Q: What does HSE give for a (001)-oriented Pd4As surface in P-42_1c, No. 114 (5.7 Å thick film) (remark: doubtful: it includes the strain energy of another functional's geometry)?
A: The surface energy σ is 1.4 J/m².

Measurements on GaAs0.5Sb0.5 (alloy, F-43m) find a band gap of 0.81 eV.
Q: What does HSE give for ordered GaAs0.5Sb0.5 in Pmn2_1, No. 31?
A: The calculated band gap is 0.6 eV.

Q: What does r²SCAN give for a neutral calcium antisite on the platinum site (site 1 of 2) in CaPt2 in P6_3/mmc, No. 194 (supercell of 36 atoms)?
A: The mean density of states in a window of roughly ±0.4 eV centred on EF is 0.483 states/eV per atom.

Q: What does r²SCAN give for a fluorine-for-oxygen substitution in CuAl2O4 spinel (1 of 16 replaced)?
A: The mean density of states in a window of roughly ±0.4 eV centred on EF is 0.303 states/eV per atom, the degree of spin polarisation around EF is -94.29 %, the net μ_spin per cell is 3 μB and the largest on-site spin moment is 0.622 μB.